{"formula": "monoclinic ordered Ga0.5Al0.5BO3", "sg": "C2/c, #15", "xc": "r2SCAN", "net magnetization [μB/atom]": 0.0}
{"formula": "cubic Hf4Fe4Sn3Sb", "sg": "P-43m, #215", "xc": "r2SCAN", "net magnetization [μB/atom]": 0.6}